First-principles data

adsorbate-free Mo(110), C atom (bonded to 2 N, and to 3 Mo of the surface) of intact adsorbed 1,3-dimethylimidazol-2-ylidene, surface concentration Γ = 0.89 nm⁻² by RPBE ΔSCF on r²SCAN+rVV10 geometries (remark: not checked against measurements) → core-level C 1s binding-energy shift (relative to C bonded to 2 N in gaseous IMe, after adding the adsorbate-free surface's work function) -0.66 eV
4H-SiC (P63mc), N on C's site next to interstitial H, 4H polytype, charge 0, on the C site with 4 Si at 1.89 Å, atom: C with 4 Si at 1.89 to 1.90 Å, 3.1 Å from the defect by r²SCAN ΔSCF (remark: such values missed their lab check) → ΔE$_{B}$(C 1s) relative to the same site in the perfect lattice 0.17 eV, C 1s BE shift referenced to the mean over C sites in the pristine host 0.15 eV, initial-state term of ΔE$_{B}$(C 1s) (defective minus perfect crystal, same site) 0.18 eV, ΔE$_{B}$(C 1s) due to final-state effects (vs. the same site in the pristine host) -0.01 eV
bare MgO (100) substrate, C atom (bonded to 2 C and N) of intact adsorbed aniline, surface concentration Γ = 0.71 nm⁻² by HSE06 ΔSCF on r²SCAN+rVV10 geometries (remark: not checked against measurements) → C 1s CLS (ref. C bonded to N and 2 C in gaseous aniline) -0.31 eV
adsorbate-free Ir(111), C atom (in C4H10NSi; bonded to 3 H and C; one of 2 alike) of reacted SiH3(NEt2) (split into C4H10NSi (on Ir) and 3 × H (on Ir)), surface concentration Γ = 0.98 nm⁻² by PBEsol ΔSCF on r²SCAN+rVV10 geometries (remark: not checked against measurements; other products may be lower; the hole is probably overscreened in this small cell; a charge-transfer final state, so the main line may lie higher) → core-level C 1s binding-energy shift (relative to C bonded to 3 H and C in gaseous SiH3(NEt2), after adding the adsorbate-free surface's work function) -0.28 eV
bare RuAl (110) substrate, C atom (bonded to H and 2 C, and to Ru of the surface; one of 4 alike) of intact adsorbed CpH, surface concentration Γ = 1.00 nm⁻² by RPBE ΔSCF on r²SCAN+rVV10 geometries (remark: not checked against measurements) → core-level C 1s binding-energy shift (relative to C bonded to H and 2 C in gaseous CpH, 1.35 and 1.50 Å from its heavy neighbours, after adding the adsorbate-free surface's work function) -1.64 eV
amorphous Al2O3 with 7.2 OH per nm², C atom (in C10H31N5Ta; bonded to 3 H and N; one of 10 alike) of reacted Ta(NMe2)5 (turned into C10H31N5Ta (with H from the slab, on O)), coverage 0.45 per nm² by PBEsol ΔSCF on r²SCAN+rVV10 geometries (remark: not checked against measurements; one small patch, and a learned potential made the glass; the surface is metastable, as it has a lower form; other products may be lower) → core-level C 1s binding-energy shift (relative to C bonded to 3 H and N in gaseous Ta(NMe2)5) 0.02 eV
amorphous SiO2 with 4.1 OH per nm², C atom (in C2H5S; bonded to 2 H, C and S) of the adsorbed product of the step OH* + EtSH → SEt* + H2O, coverage 0.69 per nm² by r²SCAN ΔSCF on r²SCAN+rVV10 geometries (remark: not checked against measurements; one small patch, and a learned potential made the glass; the surface is metastable, as it has a lower form; the product may have lower forms) → core-level C 1s binding-energy shift (relative to C bonded to 2 H, C and S in gaseous EtSH) -0.35 eV, initial-state part of the C 1s shift (relative to C bonded to 2 H, C and S in gaseous EtSH) 0.54 eV, final-state (screening) part of the C 1s shift (relative to C bonded to 2 H, C and S in gaseous EtSH) -0.89 eV
adsorbate-free Ru(0001), C atom (bonded to 2 H and 2 C; one of 2 alike) of intact adsorbed tricarbonyl(1,3-cyclohexadiene)ruthenium, surface concentration Γ = 0.99 nm⁻² by PBEsol ΔSCF on r²SCAN+rVV10 geometries (remark: not checked against measurements; at best metastable, as a reacted form is lower; a charge-transfer final state, so the main line may lie higher) → core-level C 1s binding-energy shift (relative to C bonded to 2 H and 2 C in gaseous Ru(chd)(CO)3, after adding the adsorbate-free surface's work function) -0.75 eV
unpassivated silicon (100) in the p(2×2) tilted-dimer structure, C atom (bonded to 3 H and Al; one of 2 alike) of intact adsorbed AlMe2(OiPr), surface concentration Γ = 0.85 nm⁻² by HSE06 ΔSCF on r²SCAN+rVV10 geometries (remark: not checked against measurements; at best metastable, as a reacted form is lower) → C 1s binding energy shift relative to C bonded to 3 H and Al in gas-phase AlMe2(OiPr) -1.31 eV
pristine β-Si$_{3}$N$_{4}$(0001), C atom (in CH3; bonded to 3 H, and to Si of the surface) of reacted SiMe3(NMe2) (split into C4H11NSi (on N and Si), H (on N) and CH3 (on Si)), surface concentration Γ = 0.67 nm⁻² by HSE06 ΔSCF on r²SCAN+rVV10 geometries (remark: not checked against measurements; the surface is metastable, as it has a lower form; other products may be lower) → ΔBE(C 1s) vs. C bonded to 3 H and 1 Si in Me3SiNMe2(g) -0.51 eV
bare W(110), C atom (bonded to 3 H and N; one of 2 alike) of intact adsorbed 1,3-dimethylimidazol-2-ylidene, coverage 0.88 per nm² by r²SCAN ΔSCF on r²SCAN+rVV10 geometries (remark: not checked against measurements) → core-level C 1s binding-energy shift (relative to C bonded to 3 H and N in gaseous IMe, after adding the adsorbate-free surface's work function) -0.75 eV, initial-state part of the C 1s shift (relative to C bonded to 3 H and N in gaseous IMe, after adding the adsorbate-free surface's work function) 1.59 eV, final-state (screening) part of the C 1s shift (relative to C bonded to 3 H and N in gaseous IMe, after adding the adsorbate-free surface's work function) -2.34 eV
hydroxylated monoclinic ZrO2(-111), with 4.5 bridging OH per nm², C atom (in C4H13N2OZr; bonded to 3 H and N; one of 4 alike) of the adsorbed product of the step O-Zr(NMe2)3* + H2O → O-Zr(NMe2)2(OH)* + HNMe2 (earlier: Zr(NMe2)4 binds at O-H and loses NMe2 as HNMe2), coverage 0.75 per nm² by HSE06 ΔSCF on r²SCAN+rVV10 geometries (remark: not checked against measurements; the product may have lower forms) → ΔBE(C 1s) relative to C bound to 3 H and N in Zr(NMe2)4(g) -0.90 eV
bare Al(111), C atom (in CH3; bonded to 3 H, and to Al of the surface) of the adsorbed product of the step SiMe3* → SiMe2* + Me* (earlier: SiMe3(NMe2) dissociates at its bond to NMe2), coverage 0.91 per nm² by r²SCAN ΔSCF on r²SCAN+rVV10 geometries (remark: not checked against measurements; the product may have lower forms) → C 1s core-level shift vs. C bound to 3 H and Si in gas-phase DMATMS after adding the work function of the adsorbate-free surface -2.15 eV, C 1s core-electron binding-energy shift excluding final-state screening, relative to C coordinated by 3 H and Si in gas-phase SiMe₃(NMe₂), once the work function of the surface without adsorbates is added 0.00 eV, C 1s final-state shift relative to C bonded to 3 H and Si in gas-phase DMATMS (vacuum-referenced by adding the adsorbate-free surface's work function) -2.15 eV
clean NiSi(010) slab (Miller indices referred to the Pnma cell with b shortest), C atom (bonded to 3 H and C) of intact adsorbed HNEtMe, surface concentration Γ = 0.89 nm⁻² by r²SCAN ΔSCF on r²SCAN+rVV10 geometries (remark: not checked against measurements; the thin slab distorts; the surface is metastable, as it has a lower form; the hole is probably overscreened in this small cell) → core-level C 1s binding-energy shift (relative to C bonded to 3 H and C in gaseous HNEtMe, after adding the adsorbate-free surface's work function) -0.01 eV, final-state (screening) part of the C 1s shift (relative to C bonded to 3 H and C in gaseous HNEtMe, after adding the adsorbate-free surface's work function) -1.71 eV
SiO2 on the polar faces of 4H-SiC (model 4), C atom (bonded to 3 Si at 1.88 Å; 0.0 Å from the defect's centre; 0.4 Å into the amorphous SiO2 from the interface at the Si face (0001) of 4H-SiC) at a C dangling bond (backed by three Si, a C adatom on the hollow site) (charge -1; 0.4 Å into the amorphous SiO2 from the interface at the Si face (0001) of 4H-SiC) in a stack by r²SCAN ΔSCF on HSE06 geometries (remark: atoms' shifts narrowly missed their lab check; one small model of the interface; includes this model's interface dipole) → shift in the carbon 1s core-electron binding energy from its mean inside the pristine 4H-SiC -1.87 eV
bare NiAl (110) substrate, C atom (bonded to 3 H and C; one of 4 alike) of intact adsorbed Si(OEt)4, surface concentration Γ = 1.08 nm⁻² by r²SCAN ΔSCF on r²SCAN+rVV10 geometries (remark: not checked against measurements; partly dissociated, with a bond stretched by over 18%; the hole is probably overscreened in this small cell) → core-level C 1s binding-energy shift (relative to C bonded to 3 H and C in gaseous Si(OEt)4, after adding the adsorbate-free surface's work function) -0.56 eV, final-state (screening) part of the C 1s shift (relative to C bonded to 3 H and C in gaseous Si(OEt)4, after adding the adsorbate-free surface's work function) -1.79 eV
hydroxylated ($\bar{1}$11) surface of monoclinic HfO$_{2}$ with 2.3 terminal and 2.3 bridging OH groups per nm², C atom (bonded to O and 2 C) of intact adsorbed acetylacetone (enol), surface concentration Γ = 0.76 nm⁻² by r²SCAN ΔSCF on r²SCAN+rVV10 geometries (remark: not checked against measurements; at best metastable, as a reacted form is lower; a bond of the surface opens) → C 1s BE relative to C coordinated to O and 2 C in acetylacetone vapor (1.25, 1.43 and 1.50 Å from the adjacent heavy atoms) -1.69 eV, initial-state part of the C 1s shift (relative to C bonded to O and 2 C in gaseous Hacac, 1.25, 1.43 and 1.50 Å from its heavy neighbours) -0.33 eV, final-state (screening) part of the C 1s shift (relative to C bonded to O and 2 C in gaseous Hacac, 1.25, 1.43 and 1.50 Å from its heavy neighbours) -1.36 eV
bare amorphous InGaZnO4, C atom (bonded to 3 H and C; C-C 1.54 Å) of intact adsorbed GaEt3, coverage 0.86 per nm² by r²SCAN ΔSCF on r²SCAN+rVV10 geometries (remark: not checked against measurements; one small patch, and a learned potential made the glass; partly dissociated, with a bond stretched by over 18%; at best metastable, as a reacted form is lower) → C 1s binding energy shift relative to C bonded to 3 H and C in gas-phase GaEt3 0.60 eV, initial-state part of the C 1s shift (relative to C bonded to 3 H and C in gaseous GaEt3) 2.06 eV, final-state (screening) part of the C 1s shift (relative to C bonded to 3 H and C in gaseous GaEt3) -1.46 eV
bare TiN (100) substrate, C atom (in C3H9Si; bonded to 3 H and Si, and to Ti of the surface) of reacted SiMe3Cl (split into C3H9Si (on N and Ti) and Cl (on Ti)), surface concentration Γ = 0.86 nm⁻² by RPBE ΔSCF on r²SCAN+rVV10 geometries (remark: not checked against measurements; other products may be lower) → C 1s core-level shift (CLS) referenced to C with 3 H and one Si as neighbors in the free chlorotrimethylsilane molecule, with the adsorbate-free substrate's work function added -2.44 eV
bare AlN (10$\bar{1}$0) substrate, C atom (in C3H9Si; bonded to 3 H and Si, and to Al of the surface) of the adsorbed product of the step SiMe3(NMe2) → SiMe3* + NMe2*, surface concentration Γ = 1.08 nm⁻² by PBEsol ΔSCF on r²SCAN+rVV10 geometries (remark: not checked against measurements; the product may have lower forms) → ΔBE(C 1s) vs. C bonded to 3 H and 1 Si in Me3SiNMe2(g) -0.06 eV
adsorbate-free Cu(111), C atom (in C4FeO4; bonded to O and Fe, and to Cu of the surface; one of 2 alike) of reacted Fe(CO)5 (split into C4FeO4 (on Cu) and CO (on Cu)), surface concentration Γ = 1.14 nm⁻² by r²SCAN ΔSCF on r²SCAN+rVV10 geometries (remark: not checked against measurements; other products may be lower) → core-level C 1s binding-energy shift (relative to C bonded to O and Fe in gaseous Fe(CO)5, the mean over its unlike such atoms, after adding the adsorbate-free surface's work function) -3.30 eV, initial-state part of the C 1s shift (relative to C bonded to O and Fe in gaseous Fe(CO)5, the mean over its unlike such atoms, after adding the adsorbate-free surface's work function) -0.27 eV, final-state (screening) part of the C 1s shift (relative to C bonded to O and Fe in gaseous Fe(CO)5, the mean over its unlike such atoms, after adding the adsorbate-free surface's work function) -3.03 eV
SiO2 on diamond(111), C atom (bonded to 1 H at 1.08 Å and 3 C at 1.52 to 1.53 Å; 0.8 Å into the diamond from the interface) in a stack by PBEsol ΔSCF on HSE06 geometries (remark: atoms' shifts narrowly missed their lab check; one small model of the interface) → core-level C 1s binding-energy shift (relative to the mean line inside the diamond) -0.60 eV, initial-state part of the C 1s shift (relative to the mean line inside the diamond) -0.97 eV, final-state (screening) part of the C 1s shift (relative to the mean line inside the diamond) 0.37 eV
bare C54-TiSi2(001), C atom (bonded to 3 H and C) of intact adsorbed acetic acid, coverage 0.64 per nm² by RPBE ΔSCF on r²SCAN+rVV10 geometries (remark: not checked against measurements; the thin slab distorts; the surface is metastable, as it has a lower form) → binding-energy shift ΔE$_{B}$ of the C 1s level from that of C bound to 3 H and one C in gaseous AcOH after addition of the adsorbate-free surface's work function φ -2.33 eV
bare Si0.5Ge0.5(100), with buckled dimers (p(2×2)), C atom (bonded to 3 H and O) of intact adsorbed MeOH, coverage 0.82 per nm² by PBEsol ΔSCF on r²SCAN+rVV10 geometries (remark: not checked against measurements; one random arrangement of the alloy; less sure, as electrons probably drifted into a level that the hole pulls down) → shift in carbon 1s binding energy from that of C bonded to 3 H and O in methanol vapor -0.63 eV